Calculated properties

In-Ga-Zn oxide (amorphous, 3:1:1 metal atomic ratio), In atom (bonded to 6 O; 2.71 Å from the defect) at an O vacancy holding two H (charge +2; as one H on metal and a hydroxyl; the missing O was bonded to 4 In; nearest metals In at 2.1 Å, In at 2.5 Å, In at 2.6 Å, In at 3.1 Å and In at 3.7 Å) by LAK on r2SCAN geometries (remark: such values missed their lab check, which had only other elements; a learned potential made the glass; the sign means little, as η is near 1) → quadrupole coupling C_Q of ¹¹⁵In 215 MHz
amorphous ternary oxide containing indium and zinc in a mole ratio of 2 to 1, In atom (bonded to 6 O at 2.09 to 2.55 Å), defect-free quenched configuration #7 by HSE06 on r2SCAN geometries (remark: such values missed their lab check, which had only other elements; a learned potential made the glass; the sign means little, as η is near 1) → quadrupole coupling C_Q of ¹¹⁵In -171 MHz
amorphous ternary oxide containing indium and gallium in a mole ratio of 3 to 1, In atom (bonded to 5 O; 3.76 Å from the defect) at interstitial H (charge -1; as H on metal; nearest metals In at 1.8 Å, In at 2.1 Å, In at 2.3 Å, In at 2.8 Å and In at 3.5 Å) by r2SCAN (remark: such values missed their lab check, which had only other elements; a learned potential made the glass; usually not the lowest form at this charge) → quadrupole coupling C_Q of ¹¹⁵In 208 MHz, field-gradient asymmetry η 0.17
amorphous In-Ga-Zn oxide (In:Ga:Zn = 3:2:1), In atom (neighbours O at 2.08, 2.11, 2.13 and 2.18 Å; H at 1.84 Å; nearest metal Zn at 3.27 Å; 1.84 Å from the defect) at an O vacancy holding one H (charge -1; as H on metal; the missing O was bonded to 4 In; nearest metals In at 1.9 Å, In at 2.1 Å, In at 2.4 Å, In at 2.9 Å and Ga at 3.5 Å) by LAK on r2SCAN geometries (remark: such values missed their lab check, which had only other elements; a learned potential made the glass; it may ionize in a larger cell; metals trap two of the electrons, and in HSE06 such forms are almost never as stable as charge +1) → quadrupole coupling C_Q of ¹¹⁵In -53 MHz, field-gradient asymmetry η 0.49
amorphous In-Zn oxide (In:Zn = 5:1), In atom (bonded to 6 O; to 5 O without the defect; 3.90 Å from the defect) at an O vacancy holding one H (charge +1; as H on metal; the missing O was bonded to 4 In; nearest metals In at 2.0 Å, In at 2.4 Å, In at 2.4 Å, In at 2.9 Å and In at 3.4 Å) by HSE06 on r2SCAN geometries (remark: such values missed their lab check, which had only other elements; a learned potential made the glass) → quadrupole coupling C_Q of ¹¹⁵In 316 MHz
amorphous In-Ga oxide (In:Ga = 2:1), In atom (bonded to 6 O; to 7 O without the defect; 2.64 Å from the defect) at an O vacancy holding one H (charge +1; as H on metal; the missing O was bonded to 4 In; nearest metals In at 2.0 Å, In at 2.2 Å, In at 2.3 Å, In at 2.6 Å and In at 3.6 Å) by LAK on r2SCAN geometries (remark: such values missed their lab check, which had only other elements; a learned potential made the glass) → quadrupole coupling C_Q of ¹¹⁵In -235 MHz
amorphous In-Zn oxide (In:Zn = 1:1), In atom (bonded to 5 O; 2.96 Å from the defect) at an O vacancy holding one H (charge +1; as H on metal; the missing O was bonded to 1 In and 3 Zn; nearest metals Zn at 2.0 Å, In at 2.2 Å, Zn at 2.3 Å, In at 3.0 Å and Zn at 3.1 Å) by HSE06 on r2SCAN geometries (remark: such values missed their lab check, which had only other elements; a learned potential made the glass; includes a lasting rearrangement of the glass) → quadrupole coupling C_Q of ¹¹⁵In 260 MHz
In-Ga-Zn oxide (amorphous, 2:3:1 metal atomic ratio), In atom (bonded to 4 O and 1 H; to 6 O without the defect; 2.26 Å from the defect) at an O vacancy holding two H (charge +2; as one H on metal and a hydroxyl; the missing O was bonded to 2 In and 2 Ga; nearest metals Ga at 1.9 Å, Ga at 2.4 Å, In at 2.5 Å, In at 3.0 Å and In at 3.4 Å) by LAK on r2SCAN geometries (remark: such values missed their lab check, which had only other elements; a learned potential made the glass) → quadrupole coupling C_Q of ¹¹⁵In -134 MHz
amorphous In-Ga-Zn oxide (In:Ga:Zn = 2:1:3), In atom (bonded to 5 O; to 6 O without the defect; 2.18 Å from the defect) at an O vacancy (charge 0; the missing O was bonded to 3 In and 1 Zn; nearest metals In at 2.2 Å, In at 2.3 Å, Zn at 2.4 Å, Zn at 3.2 Å and Zn at 3.2 Å) by HSE06 on r2SCAN geometries (remark: such values missed their lab check, which had only other elements; a learned potential made the glass; it may ionize in a larger cell; includes a lasting rearrangement of the glass) → quadrupole coupling C_Q of ¹¹⁵In 200 MHz